| Formula | Space group | Theory | Remark | Cell volume per atom [Å^3/atom] |
|---|---|---|---|---|
| Pt$_{2}$NI | P$\bar{4}$m2 | PET-OMAD-S (machine-learned potential) | doubtful: it relaxed to a cell whose proportions differ from the given one's by over 8% | 18 |
| CaSb$_{2}$Co$_{2}$O$_{7}$ | C2 | PBE+U | - | 16 |